| Compound | Space group | System | Method | Remark | Result | expt. |
|---|---|---|---|---|---|---|
| TiAu2Ga | P4/mmm | - | PBEsol | without LO-TO splitting | highest phonon wavenumber at q = 0 (without LO–TO splitting) 230 cm⁻¹ | - |
| Sr3HfFeRuO9 | P3m1 | - | PBEsol | - | net magnetization 0.3 μ_B/atom | - |
| NdMg2La | Fm-3m | - | SOGGA | not the ground state | atomic volume 29 Å³ per atom | - |
| Sc4SbTe3 | P2/c | - | MACE-MPA-0 (machine-learned potential) | - | modulus of rigidity (Hill average) 30.03 GPa; E_Hill 76.91 GPa; frequency of the highest optical mode at Γ in the computed cell 200.1 cm⁻¹; total energy with respect to the I4/mmm-ordered phase -4.512 meV atom⁻¹; Voigt-Reuss-Hill Poisson ratio ν_VRH 0.280; polycrystalline longitudinal elastic wave velocity v_l 4.224 km/s | - |
| HfTi2PdNi3Sb4 | Pm | - | MACE-MPA-0 (machine-learned potential) | - | bulk modulus K 94 GPa | - |
| KSeO4 | P-1 | - | MACE-MPA-0+D3(BJ) (machine-learned potential) | - | atomic volume 17 Å³ per atom | - |
| UPt4B | P6/mmm | +1.5% biaxial strain in the (11-20) plane, other dimensions held | rMS-RPBEl | doubtful: the cells may be in different spin or electronic states, so their differences needn't come from the stated change | net magnetization 0.4 μ_B/atom | - |
| InAl5P2As4 | P3m1 | - | HLE17 | - | directionally averaged hole effective mass (harmonic mean) 0.334 m₀; median optical transition energy 5.077 eV | - |
| rock-salt MgS | Fm-3m | - | AFQMC | - | bulk modulus K 83 GPa | bulk modulus 78.9 GPa |
| NbCo3Si5 | I-4m2 | - | SCAN+rVV10 | - | atomic volume 13 Å³ per atom | - |
| Nb4CrOsB4 | P4/m | - | rev-vdW-DF2 | - | DOS near E_F (about ±0.2 eV) 0.494 states/eV per atom | - |
| YGeTaO6 | P-31c | - | PBEsol | - | lowest optical-branch frequency at the BZ center (negative for an imaginary mode) 92.56 cm⁻¹; orientationally averaged electronic relative permittivity ε_r,∞ 4.471; long-wavelength refractive index n_∞ averaged over polarisation directions 2.114; birefringence Δn (n_e − n_o) -0.195 | - |
| ScCu4Sb2 | P42/mnm | - | r2SCAN | - | heat of formation -0.2 eV/atom | - |
| SnTiO3 | Amm2 | - | LDA | - | directionally averaged hole effective mass (harmonic mean) 0.463 m₀ | - |
| NaScW2O8 | P-3m1 | - | PBEsol | - | bulk modulus K 44 GPa | - |
| Hf3Ta2AlC2 | P3m1 | - | SCAN | - | DOS near E_F (about ±0.2 eV) 0.562 states/eV per atom | - |